Simulation summary

Calculations on an extra Rh atom in hydrogenated amorphous silicon nitride (SiN:H) with 20% H (charge -1, Fermi level at mid-gap, mean over cells' lowest sites) with HSE06 on r²SCAN geometries (remark: not checked against measurements; the glass is a bond-switching model; the glass settled further in some cells) yield a solution energy relative to an isolated Rh atom of -3.23 eV.

With PBE0-D3(BJ)//ωB97X-D3(BJ), we obtain for e + MoH → Mo+ + H- + e (ion-pair production, gas phase) (remark: not checked against measurements) a 0 K thermochemical threshold energy of 8.87 eV.

Calculations on a Cl atom (in Cl2Si; bonded to Si, and to Ir of the surface) of reacted SiHCl3 (split into Cl2Si (on Ir), H (on Ir) and Cl (on Ir)) on bare Ir(111) (coverage 0.98 per nm²) with RPBE ΔSCF on r²SCAN+rVV10 geometries (remark: not checked against measurements; other products may be lower) yield a Cl 2p3/2 CLS vs. Si-bonded Cl in gas-phase SiHCl<sub>3</sub> (WF of the adsorbate-free surface added) of -2.26 eV.

Calculations on Si solute at the Σ5(001) twist GB in bcc Mo (solute concentration per unit boundary area: 1.01 nm⁻²) with r2SCAN meta-GGA (remark: this method missed its lab check) yield a solute segregation energy from its most stable site in bulk Mo to the most favourable segregation site (negative for exothermic segregation) of -0.97 eV.

With transition-state theory on rev-vdW-DF2//r²SCAN+rVV10, we obtain for the reaction MoCl5 → MoCl4* + Cl* at a full inhibitor layer of trichloro(propyl)silane (bound by Si(nPr)Cl3 → SiC3H7* + 3 Cl*; 1.3 per nm²), less one molecule per cell, on W(110) (clean surface) (1.48 nm² slab cell, gas phase at 10 Pa) (remark: not checked against measurements; its electronic state is in doubt; other bonds change too; the inhibitors move aside, over an unknown barrier; the product can fall back, so it assumes a further step that takes 1 s; with estimated vibrations) a log10 of the site-normalised net rate (s⁻¹) at 250 °C, parallel reactions not considered of 4.1, a log10 of the site-normalised net rate (s⁻¹) at 400 °C, parallel reactions not considered of 4.0 and a log10 of the site-normalised net rate (s⁻¹) at 550 °C, parallel reactions not considered of 3.8.

Calculations on substitutional Sn on the S site in a freestanding puckered SnS monolayer with r²SCAN+rVV10 with spin–orbit coupling (remark: the same atoms are lower as another defect; an unsure charge correction; such values missed their lab check) yield a (2+/+) charge transition level above the VBM of 0.29 eV, a (2+/+) charge transition level below the CBM of 1.49 eV and a charge-state transition energy E(+2/+1) on the absolute vacuum scale of -4.67 eV.

Calculations on a Sn-on-Y substitution (Sn<sub>Y</sub>) in orthorhombic yttrium fluoride (Pnma) with DD-RSH-CAM (remark: the host's gap may be too wide; this method missed its lab check) yield a (+/−) charge transition level above the VBM of 7.38 eV and a (+/−) charge transition level below the CBM of 6.19 eV.

Calculations on the gas-phase dissociative ionization e⁻ + SiOClBr → SiClBr⁺ + O + 2 e⁻ with PBE0-D3(BJ)//ωB97X-D3(BJ) (remark: not checked against measurements) yield a 0 K thermochemical threshold energy of 14.60 eV.

Calculations on a Ru atom (in C7H9Ru; bonded to 5 C, and to 2 N of the surface) of the adsorbed product of the step N-H* + Ru(EtCp)2 → N-Ru(EtCp)* + EtCpH on β-Si3N4(0001) with 6.0 NH2 and 6.0 NH per nm² (coverage 0.67 per nm²) with r²SCAN ΔSCF on r²SCAN+rVV10 geometries (remark: not checked against measurements; the product may have lower forms; less sure for a transition metal in a compound) yield a core-level Ru 3d5/2 binding-energy shift (relative to Ru bonded to 10 C in gaseous Ru(EtCp)2) of -1.25 eV, an initial-state part of the Ru 3d5/2 shift (relative to Ru bonded to 10 C in gaseous Ru(EtCp)2) of -0.40 eV and a final-state (screening) part of the Ru 3d5/2 shift (relative to Ru bonded to 10 C in gaseous Ru(EtCp)2) of -0.85 eV.

Calculations on Y substituting for Zr paired with an O vacancy at the 180° domain wall on (010) in polar orthorhombic (Pca2₁) ZrO<sub>2</sub> (opposite sign of tetragonal distortion in the two domains, no polar-layer offset, local Pbca structure, defect of charge +1 at fractional coordinates (0, 0, 0) and (0.25, -0.25, -0.25) of the paraelectric parent, 3-coordinated oxygen site, wall area 54 Å² per defect, oxygen crosses the cation plane as the wall moves) with HSE06 on r²SCAN+rVV10 geometries (remark: not checked against measurements; the defect partly reverses its neighbours; the defect changes its form as the wall passes; a layer can be half reversed, so the wall's places are only nominal; a lower path may be missing; uncorrected for its images' field, which can attract the wall) yield an energy barrier for the domain wall to step through the defect in the easier direction of 1.113 eV, an energy barrier for the domain wall to step through the defect in the harder direction of 1.318 eV, an overall energy barrier for the domain wall to pass the defect, easier direction of 1.372 eV and a highest overall energy barrier for domain-wall motion past the defect in the harder direction of 1.519 eV.

Calculations on a vanadium-on-C substitution in 4H-silicon carbide (4H polytype, quasi-cubic C site, neutral charge state with 3 unpaired electrons, V relaxed off-site into an interstitial–vacancy-like pair) with r2SCAN meta-GGA yield an on-site force constant of V along the softest direction of 16.1 eV/Å², a V self-force constant in the principal direction of intermediate stiffness of 30.6 eV/Å² and a maximum principal value of the onsite force-constant tensor Φ<sub>ii</sub> of the vanadium atom of 30.6 eV/Å².

Calculations on the 11 O atoms (those within 4 Å of the defect) at interstitial H (charge -1; as H on metal; nearest metals In at 1.9 Å, In at 1.9 Å, Ga at 3.2 Å, Ga at 3.2 Å and Zn at 3.3 Å) in low-density non-crystalline InGaZnO<sub>4</sub> (mass density 4.75 g/cm³) with r2SCAN meta-GGA (remark: not checked against measurements; a learned potential made the glass; usually not the lowest form at this charge; includes a lasting rearrangement of the glass; without the cell's charged background, about 0.2 eV higher per unit of positive charge) yield an average initial-state O 1s core-level binding energy shift relative to the same atoms in the defect-free structure of -0.30 eV.